* BaCaTi2O6 (R3m): PBEsol calculated density 5.058 g cm⁻³, average nearest-neighbor distance ⟨dNN⟩ 2.014 Å, a-axis lattice constant 5.535 Å, length of lattice vector c 13.71 Å, average of the 12 shortest interatomic distances from the Ca site 2.793 Å
* PdFe2 (P63/mmc): PBEsol calculated density 9.343 g cm⁻³, average nearest-neighbor distance ⟨dNN⟩ 2.462 Å, a-axis lattice constant 4.236 Å, length of lattice vector c 4.989 Å, average distance from the Fe site to its first coordination shell 2.669 Å
* GeBi2SeTe3 (Imm2, orthorhombic): PBE calculated density 6.560 g cm⁻³, average nearest-neighbor distance ⟨dNN⟩ 2.842 Å, a-axis lattice constant 6.064 Å, lattice parameter b 6.225 Å, length of lattice vector c 12.77 Å, average distance from the Bi site to its first coordination shell 3.084 Å
* cubic silver oxide, biaxial ε∥ = -0.5%, (001) plane: PBEsol calculated density 7.395 g cm⁻³, average nearest-neighbor distance ⟨dNN⟩ 2.037 Å, shortest O nearest-neighbour distance 2.037 Å, distance from O to its farthest first-shell neighbor 2.037 Å, strain perpendicular to the (001) plane 0.994 %; vs measured: unstrained Ag2O (cuprite type, Pn-3m): density = 7.318 g/cm³ (from cell volume)
* KAgGeS3 (P2_1, monoclinic): r2SCAN calculated density 3.449 g cm⁻³, average nearest-neighbor distance ⟨dNN⟩ 2.407 Å, lattice parameter b 6.027 Å, length of lattice vector c 7.536 Å, β angle of the conventional unit cell 108.5 degrees, average of the 4 shortest interatomic distances from the K site 3.296 Å
* silver tantalum niobium oxide Ag2TaNbO6 (R-3, rhombohedral): PBEsol calculated density 8.137 g cm⁻³, average nearest-neighbor distance ⟨dNN⟩ 2.064 Å, a-axis lattice constant 5.473 Å, length of lattice vector c 13.82 Å, average of the 3 shortest interatomic distances from the Ag site 2.358 Å
* CdGePCl (P3m1): rev-vdW-DF2 calculated density 4.718 g cm⁻³, average nearest-neighbor distance ⟨dNN⟩ 2.640 Å, a-axis lattice constant 3.232 Å, length of lattice vector c 19.57 Å, average of the 3 shortest interatomic distances from the Ge site 2.621 Å
* calcium strontium zirconium oxide CaSrZr2O6 (P4/mmm, tetragonal): PBEsol calculated density 4.831 g cm⁻³, average nearest-neighbor distance ⟨dNN⟩ 2.228 Å, a-axis lattice constant 5.823 Å, length of lattice vector c 4.117 Å, average of the 6 shortest interatomic distances from the Zr site 2.059 Å
* V2GaO4 (Fd-3m), +1% biaxial strain in the (110) plane: LDA calculated density 5.734 g cm⁻³, average nearest-neighbor distance ⟨dNN⟩ 1.874 Å, shortest O nearest-neighbour distance 1.817 Å, distance from O to its farthest first-shell neighbor 2.020 Å, strain perpendicular to the (110) plane -1.244 %
* lead iron oxide PbFeO2 (P4/mmm, tetragonal): PBE calculated density 8.569 g cm⁻³, average nearest-neighbor distance ⟨dNN⟩ 2.140 Å, a-axis lattice constant 3.902 Å, length of lattice vector c 3.756 Å, average of the 8 shortest interatomic distances from the Pb site 2.708 Å
* Sn3SO6 (P21/m): rev-vdW-DF2 calculated density 5.186 g cm⁻³, average nearest-neighbor distance ⟨dNN⟩ 1.844 Å, a-axis lattice constant 7.042 Å, lattice parameter b 5.584 Å, length of lattice vector c 8.029 Å, β angle of the conventional unit cell 100.8 degrees; vs measured: Sn3SO6 (orthorhombic): density = 4.48 g/cm³
* Ge2SSe (Pmmn, orthorhombic): PBE calculated density 4.718 g cm⁻³, average nearest-neighbor distance ⟨dNN⟩ 2.569 Å, a-axis lattice constant 3.859 Å, lattice parameter b 5.630 Å, length of lattice vector c 8.303 Å, average of the 6 shortest interatomic distances from the Ge site 2.837 Å
* gallium aluminum nitride GaAlN2 (R3m, rhombohedral), R3m ordered phase, 50% dissimilar pairs: PBE calculated density 4.613 g cm⁻³, average nearest-neighbor distance ⟨dNN⟩ 1.919 Å
* In4AlSbPAs5 (Cm, monoclinic): PBEsol calculated density 5.112 g cm⁻³, average nearest-neighbor distance ⟨dNN⟩ 2.554 Å, a-axis lattice constant 19.12 Å, lattice parameter b 4.217 Å, length of lattice vector c 8.566 Å, β angle of the conventional unit cell 107.5 degrees
* La2YAlO6 (R-3): LDA calculated density 6.478 g cm⁻³, average nearest-neighbor distance ⟨dNN⟩ 2.028 Å, a-axis lattice constant 5.697 Å, length of lattice vector c 13.40 Å, average of the 6 shortest interatomic distances from the Y site 2.190 Å
* lanthanum yttrium scandium oxide La2YScO6 (Amm2, orthorhombic): PBEsol calculated density 5.724 g cm⁻³, average nearest-neighbor distance ⟨dNN⟩ 2.195 Å, a-axis lattice constant 3.752 Å, lattice parameter b 9.263 Å, length of lattice vector c 8.475 Å, average of the 4 shortest interatomic distances from the Sc site 1.986 Å
* copper gallium indium oxide Cu2GaInO4 (P-3m1, trigonal): PBEsol calculated density 6.338 g cm⁻³, average nearest-neighbor distance ⟨dNN⟩ 1.899 Å, a-axis lattice constant 3.137 Å, length of lattice vector c 11.54 Å, average of the 6 shortest interatomic distances from the In site 2.146 Å
* NiRh2O4 (Fd-3m): r2SCAN (remark: not the ground state) calculated density 7.140 g cm⁻³, average nearest-neighbor distance ⟨dNN⟩ 1.990 Å, a-axis lattice constant 8.486 Å, average of the 4 shortest interatomic distances from the Ni site 1.966 Å
* calcium bismuth chloride Ca3BiCl3 (Pm-3m, cubic): PBEsol calculated density 3.459 g cm⁻³, average nearest-neighbor distance ⟨dNN⟩ 2.968 Å, a-axis lattice constant 5.935 Å, average of the 6 shortest interatomic distances from the Bi site 2.968 Å
* TiSi2O6 (C222): PBE calculated density 2.286 g cm⁻³, average nearest-neighbor distance ⟨dNN⟩ 1.658 Å, a-axis lattice constant 5.200 Å, lattice parameter b 9.513 Å, length of lattice vector c 5.875 Å
* lithium copper indium sulfide LiCuInS3 (Imm2, orthorhombic): PBE calculated density 4.046 g cm⁻³, average nearest-neighbor distance ⟨dNN⟩ 2.391 Å, a-axis lattice constant 3.608 Å, lattice parameter b 4.503 Å, length of lattice vector c 14.22 Å, average of the 7 shortest interatomic distances from the Li site 2.884 Å
* KScTi2O6 (Fm-3m): r2SCAN calculated density 4.040 g cm⁻³, average nearest-neighbor distance ⟨dNN⟩ 2.080 Å, a-axis lattice constant 7.683 Å, average of the 12 shortest interatomic distances from the Sc site 2.716 Å
* NbTaSi4 (Amm2): PBEsol calculated density 7.247 g cm⁻³, average nearest-neighbor distance ⟨dNN⟩ 2.512 Å, a-axis lattice constant 3.562 Å, lattice parameter b 3.531 Å, length of lattice vector c 14.07 Å, average of the 10 shortest interatomic distances from the Nb site 2.695 Å
* W-Al compound WAl3 (I4/mmm, tetragonal): PBE calculated density 7.200 g cm⁻³, average nearest-neighbor distance ⟨dNN⟩ 2.715 Å, a-axis lattice constant 3.840 Å, length of lattice vector c 8.282 Å, average of the 12 shortest interatomic distances from the Al site 2.788 Å